Calculated properties

Within PBE, a (100)-oriented film of CdAl2 (roughly 7 Å in thickness, corresponding to a {110} face of the cubic parent) is found to have a density of states within about 0.2 eV of the Fermi level of 0.405 states/eV per atom.

Within PBE, a (110)-oriented surface of RuNi2Si6 (space group Immm, #71) (12.7 Å slab) is found to have a density of states within about 0.2 eV of the Fermi level of 0.290 states/eV per atom.

Within LDA, a (100)-oriented film of TiNiSi2 (about 8 Å thick, orientation given in the ordered crystal's axes, with niobium in place of the outermost titanium) is found to have a density of states within about 0.2 eV of the Fermi level of 0.521 states/eV per atom.

AlCu (space group P4/mmm, #123) was studied in PBE, where its density of states within about 0.2 eV of the Fermi level equals 0.328 states/eV per atom and its mean Fermi velocity equals 9.404 10⁵ m/s.